DFT results

α-As2Te3, In(As) center, Wyckoff position 4i, 6-fold coordinated by Te, average bond length 2.87 Å by r2SCAN+rVV10 -> dNN(In–Te) at q = 0 2.91 Å, Δr(In) from the lattice site, q = 0 0.05 Å